When hexagonal Sc-Mo compound ScMo$_{2}$ in P6$_{3}$/mmc is calculated with DFT (r2SCAN), the elastic modulus c$_{11}$ is 242 GPa, the elastic modulus c$_{12}$ is 133 GPa, the elastic modulus c$_{13}$ is 126 GPa, the elastic modulus c$_{33}$ is 235 GPa and the elastic modulus c$_{44}$ is 36.6 GPa.
When monoclinic hafnium cobalt phosphide Hf$_{2}$CoP in P2$_{1}$/m is calculated with DFT (r2SCAN), the elastic modulus c$_{46}$ is 6.2 GPa.
When Au8Zn2Ga in C2/m is calculated with DFT (r2SCAN), the elastic modulus c$_{46}$ is 1.9 GPa.
We ran DFT (r2SCAN) on Y4Zn2In5 in P2/m and found that its elastic modulus c$_{11}$ is 106 GPa, its elastic modulus c$_{12}$ is 42.6 GPa, its elastic modulus c$_{13}$ is 48.5 GPa, its elastic modulus c$_{22}$ is 65.2 GPa, its elastic modulus c$_{23}$ is 63.8 GPa and its elastic modulus c$_{33}$ is 97.1 GPa.
When TmCrB4 in No. 55 is calculated with DFT (r2SCAN), the elastic modulus c$_{44}$ is 218 GPa, the elastic modulus c$_{55}$ is 216 GPa and the elastic modulus c$_{66}$ is 248 GPa.
When orthorhombic Ni-Pt-Al compound NiPt$_{3}$Al in Cmcm is calculated with DFT (r2SCAN), the elastic modulus c$_{11}$ is 318 GPa, the elastic modulus c$_{12}$ is 188 GPa, the elastic modulus c$_{13}$ is 193 GPa, the elastic modulus c$_{22}$ is 289 GPa, the elastic modulus c$_{23}$ is 191 GPa and the elastic modulus c$_{33}$ is 317 GPa.
When hexagonal Y-In compound Y$_{5}$In$_{4}$ in P6$_{3}$/mcm is calculated with DFT (r2SCAN), the elastic modulus c$_{11}$ is 112 GPa, the elastic modulus c$_{12}$ is 50.3 GPa, the elastic modulus c$_{13}$ is 28.1 GPa, the elastic modulus c$_{33}$ is 96.2 GPa and the elastic modulus c$_{44}$ is 35.0 GPa.
We ran DFT (r2SCAN) on orthorhombic La-Pt-Zn compound La$_{4}$Pt$_{3}$Zn in Pmm2 and found that its elastic modulus c$_{44}$ is 25.3 GPa, its elastic modulus c$_{55}$ is 9.6 GPa and its elastic modulus c$_{66}$ is 20.7 GPa.
We ran DFT (r2SCAN) on orthorhombic hafnium zirconium silicide HfZrSi in Ima2 and found that its elastic modulus c$_{44}$ is 90.0 GPa, its elastic modulus c$_{55}$ is 123 GPa and its elastic modulus c$_{66}$ is 123 GPa.
We ran DFT (r2SCAN) on monoclinic Zr$_{3}$PSe$_{3}$ in P2$_{1}$/m and found that its elastic modulus c$_{11}$ is 126 GPa, its elastic modulus c$_{12}$ is 61.9 GPa, its elastic modulus c$_{13}$ is 20.6 GPa, its elastic modulus c$_{22}$ is 154 GPa, its elastic modulus c$_{23}$ is 16.3 GPa and its elastic modulus c$_{33}$ is 180 GPa.
When triclinic Sc(OH)I$_{2}$·5H$_{2}$O in P$\bar{1}$ is calculated with r2SCAN+rVV10, the elastic modulus c$_{44}$ is 9.2 GPa, the elastic modulus c$_{55}$ is 9.5 GPa, the elastic modulus c$_{66}$ is 6.4 GPa, the elastic modulus c$_{14}$ is 0.8 GPa, the elastic modulus c$_{15}$ is -5.4 GPa and the elastic modulus c$_{16}$ is 3.2 GPa.
When La3CuAl3 in C2/m is calculated with DFT (r2SCAN), the elastic modulus c$_{44}$ is 33.8 GPa, the elastic modulus c$_{55}$ is 19.2 GPa, the elastic modulus c$_{66}$ is 29.4 GPa, the elastic modulus c$_{15}$ is 21.7 GPa, the elastic modulus c$_{25}$ is -3.9 GPa and the elastic modulus c$_{35}$ is 17.4 GPa.
When hexagonal Ba-Al-Sn compound BaAlSn in P6$_{3}$/mmc is calculated with DFT (r2SCAN), the elastic modulus c$_{11}$ is 93.5 GPa, the elastic modulus c$_{12}$ is 26.5 GPa, the elastic modulus c$_{13}$ is 21.7 GPa, the elastic modulus c$_{33}$ is 51.0 GPa and the elastic modulus c$_{44}$ is 31.9 GPa.
When Ba8PdPtAg2 in P2/m is calculated with DFT (r2SCAN), the elastic modulus c$_{46}$ is 2.5 GPa.
When triclinic magnesium vanadium oxide MgV$_{3}$O$_{6}$ in P1 is calculated with r2SCAN+U, the elastic modulus c$_{44}$ is 74.5 GPa, the elastic modulus c$_{55}$ is 78.5 GPa, the elastic modulus c$_{66}$ is 56.5 GPa, the elastic modulus c$_{14}$ is 29.6 GPa, the elastic modulus c$_{15}$ is 21.4 GPa and the elastic modulus c$_{16}$ is -32.3 GPa.
When Cu3MnSe2S2 in C2 is calculated with DFT (r2SCAN), the elastic modulus c$_{44}$ is 22.2 GPa, the elastic modulus c$_{55}$ is 14.2 GPa, the elastic modulus c$_{66}$ is 23.2 GPa, the elastic modulus c$_{15}$ is -6.2 GPa, the elastic modulus c$_{25}$ is -0.2 GPa and the elastic modulus c$_{35}$ is 6.3 GPa.
When Au2P7 in C2/m is calculated with DFT (r2SCAN), the elastic modulus c$_{11}$ is 137 GPa, the elastic modulus c$_{12}$ is 39.5 GPa, the elastic modulus c$_{13}$ is 50.9 GPa, the elastic modulus c$_{22}$ is 119 GPa, the elastic modulus c$_{23}$ is 24.6 GPa and the elastic modulus c$_{33}$ is 161 GPa.
When triclinic strontium lead platinum oxide Sr$_{4}$PbPt$_{4}$O$_{11}$ in P$\bar{1}$ is calculated with DFT (r2SCAN), the elastic modulus c$_{11}$ is 211 GPa, the elastic modulus c$_{12}$ is 61.5 GPa, the elastic modulus c$_{13}$ is 62.0 GPa, the elastic modulus c$_{22}$ is 156 GPa, the elastic modulus c$_{23}$ is 56.1 GPa and the elastic modulus c$_{33}$ is 151 GPa.
We ran r2SCAN+U on monoclinic calcium hafnium vanadium oxide Ca$_{2}$HfVO$_{6}$ in P2$_{1}$/c and found that its elastic modulus c$_{44}$ is 102 GPa, its elastic modulus c$_{55}$ is 87.2 GPa, its elastic modulus c$_{66}$ is 114 GPa, its elastic modulus c$_{15}$ is -4.7 GPa, its elastic modulus c$_{25}$ is 2.9 GPa and its elastic modulus c$_{35}$ is -4.1 GPa.
When cubic palladium gallium antimonide PdGaSb in F$\bar{4}$3m is calculated with DFT (r2SCAN), the elastic modulus c$_{11}$ is 117 GPa, the elastic modulus c$_{12}$ is 89.7 GPa and the elastic modulus c$_{44}$ is 16.6 GPa.
We ran r2SCAN+U on trigonal cobalt(II) sulfate (CoSO$_{4}$) in P3$_{1}$21 and found that its elastic modulus c$_{11}$ is 39.4 GPa, its elastic modulus c$_{12}$ is 17.6 GPa, its elastic modulus c$_{13}$ is 20.2 GPa, its elastic modulus c$_{33}$ is 75.8 GPa, its elastic modulus c$_{44}$ is 16.7 GPa and its elastic modulus c$_{14}$ is -0.6 GPa.
We ran DFT (r2SCAN) on tetragonal lithium silver gallium selenide LiAgGa$_{2}$Se$_{4}$ in I$\bar{4}$ and found that its elastic modulus c$_{11}$ is 65.3 GPa, its elastic modulus c$_{12}$ is 35.9 GPa, its elastic modulus c$_{13}$ is 40.5 GPa, its elastic modulus c$_{33}$ is 60.2 GPa, its elastic modulus c$_{44}$ is 26.8 GPa and its elastic modulus c$_{66}$ is 24.4 GPa.
When alpha-KGW is calculated with DFT (r2SCAN), the elastic modulus c$_{44}$ is 58.0 GPa, the elastic modulus c$_{55}$ is 52.9 GPa, the elastic modulus c$_{66}$ is 44.4 GPa, the elastic modulus c$_{15}$ is -0.4 GPa, the elastic modulus c$_{25}$ is 10.7 GPa and the elastic modulus c$_{35}$ is 23.6 GPa.
When Mn5Co6Ge in Immm is calculated with DFT (r2SCAN), the elastic modulus c$_{11}$ is 393 GPa, the elastic modulus c$_{12}$ is 153 GPa, the elastic modulus c$_{13}$ is 75.0 GPa, the elastic modulus c$_{22}$ is 318 GPa, the elastic modulus c$_{23}$ is 151 GPa and the elastic modulus c$_{33}$ is 394 GPa.
When monoclinic CsVP$_{2}$S$_{7}$ in C2 is calculated with DFT (r2SCAN), the elastic modulus c$_{44}$ is 2.6 GPa, the elastic modulus c$_{55}$ is 7.5 GPa, the elastic modulus c$_{66}$ is 19.2 GPa, the elastic modulus c$_{15}$ is 0.5 GPa, the elastic modulus c$_{25}$ is -3.0 GPa and the elastic modulus c$_{35}$ is 0.4 GPa.
When tetragonal barium manganese rhodium arsenide BaMnRhAs$_{2}$ in I$\bar{4}$m2 is calculated with DFT (r2SCAN), the elastic modulus c$_{11}$ is 115 GPa, the elastic modulus c$_{12}$ is 28.4 GPa, the elastic modulus c$_{13}$ is 52.7 GPa, the elastic modulus c$_{33}$ is 87.1 GPa, the elastic modulus c$_{44}$ is 36.3 GPa and the elastic modulus c$_{66}$ is 31.4 GPa.
We ran DFT (r2SCAN) on orthorhombic barium strontium gallium silicide BaSr$_{2}$Ga$_{2}$Si$_{2}$ in Immm and found that its elastic modulus c$_{44}$ is 33.3 GPa, its elastic modulus c$_{55}$ is 30.0 GPa and its elastic modulus c$_{66}$ is 38.3 GPa.
When orthorhombic Y$_{3}$SiN in Cmcm is calculated with DFT (r2SCAN), the elastic modulus c$_{11}$ is 143 GPa, the elastic modulus c$_{12}$ is 65.0 GPa, the elastic modulus c$_{13}$ is 69.4 GPa, the elastic modulus c$_{22}$ is 150 GPa, the elastic modulus c$_{23}$ is 59.2 GPa and the elastic modulus c$_{33}$ is 185 GPa.
We ran DFT (r2SCAN) on monoclinic La-Ir-In compound La$_{4}$Ir$_{2}$In$_{5}$ in P2/m and found that its elastic modulus c$_{44}$ is 34.9 GPa, its elastic modulus c$_{55}$ is 24.5 GPa, its elastic modulus c$_{66}$ is 29.0 GPa, its elastic modulus c$_{15}$ is -5.9 GPa, its elastic modulus c$_{25}$ is -1.1 GPa and its elastic modulus c$_{35}$ is 5.4 GPa.
When orthorhombic V-Rh compound V$_{3}$Rh$_{5}$ in Amm2 is calculated with DFT (r2SCAN), the elastic modulus c$_{44}$ is 111 GPa, the elastic modulus c$_{55}$ is 87.0 GPa and the elastic modulus c$_{66}$ is 104 GPa.
We ran DFT (r2SCAN) on orthorhombic Ca-Rh-Al compound Ca$_{2}$Rh$_{2}$Al in Immm and found that its elastic modulus c$_{11}$ is 139 GPa, its elastic modulus c$_{12}$ is 80.0 GPa, its elastic modulus c$_{13}$ is 53.5 GPa, its elastic modulus c$_{22}$ is 140 GPa, its elastic modulus c$_{23}$ is 39.7 GPa and its elastic modulus c$_{33}$ is 114 GPa.
We ran r2SCAN+rVV10 on trigonal barium tantalum niobium sulfide BaTaNbS$_{6}$ in P3 and found that its elastic modulus c$_{11}$ is 84.9 GPa, its elastic modulus c$_{12}$ is 37.4 GPa, its elastic modulus c$_{13}$ is 12.6 GPa, its elastic modulus c$_{33}$ is 36.8 GPa, its elastic modulus c$_{44}$ is 6.9 GPa and its elastic modulus c$_{14}$ is 0.4 GPa.